r2SCAN meta-GGA predicts that TiB2 [P6/mmm] (AlB2-type structure, in shear on (10-10) along [-12-10], other stresses relaxed) has a small-strain shear modulus of 306 GPa.
r2SCAN meta-GGA predicts that Pt2Si (diplatinum silicide) [I4/mmm, #139] (in shear on (011) along [11-1], other stresses relaxed) has a small-strain shear modulus of 67 GPa.
r2SCAN meta-GGA gives TiAl3 (titanium trialuminide) [I4/mmm, #139] (D022 structure, in shear on (001) along [010], other stresses relaxed) a small-strain shear modulus of 105 GPa.